Within r2SCAN ΔSCF on r2SCAN+rVV10 geometries, a surface Hf atom (bonded to 6 O, and to F of the adsorbate; 1.8 Å below the adsorbate-free surface's top heavy atom; one of 2 alike) beside reacted XeF2 (split into Xe (with no bond to the surface) and 2 × F (on Hf)) on hydroxylated monoclinic HfO2(-111), with 2.3 terminal OH, 2.3 bridging OH and 2.3 H2O per nm² (coverage 0.76 per nm²) (remark: its lab check passed, but had no case like this; its calibration, in a metal, may not carry over; other products may be lower; less sure for a transition metal in a compound) is found to have a binding energy E_b of the hafnium 4f7/2 level with respect to the vacuum level of the surface without adsorbates (calibrated to one measured line) of 21.04 eV.